First-principles data

Compound; Space group; Case; Functional; Work function [eV]; lab value
Zr-Pt compound ZrPt₈; No. 139; (110) face, thickness t = 11.9 Å; r²SCAN; 5.40; -
Pd-Au-Al compound PdAu₄Al; No. 38; (010) face, thickness t = 4.0 Å; PBEsol; 4.99; -
TaPt5; -; (110) film, about 14 Å thick ({311} on the underlying cubic axes), with Pd for the outermost Pt; r²SCAN; 4.79; -
Ir2Pt; Cmcm; (001) surface, 9.6 Å film; HSE06; 5.72; -
Zr-Ti-Ni compound ZrTi₂Ni₉; No. 166; (0001) face, thickness t = 12.5 Å; PBEsol; 5.02; -
BaSbAs; No. 11; (010) face, thickness t = 8.5 Å; PBEsol; 3.38; -
TaAu2Cu; P4/mmm; (110) surface, 4.1 Å film; r²SCAN; 4.50; -
Lu-Zn compound LuZn₂; No. 74; (110) face, thickness t = 9.1 Å; r2SCAN+SOC; 3.52; -
Nb3Rh7; C2/m; (100) surface, 20.6 Å film; r²SCAN; 4.00; -
tin selenide (SnSe); No. 139; (110) face, thickness t = 12.1 Å; PBEsol; 4.21; SnSe (Pnma): work function = 3.9 eV
barium nickel germanide BaNiGe₂; No. 166; (112̄0) face, thickness t = 8.1 Å; HSEsol+SOC; 3.19; -
Y-Pt-In-Al compound Y₂Pt₄InAl; No. 164; (101̄0) face, thickness t = 7.7 Å; PBEsol; 3.93; -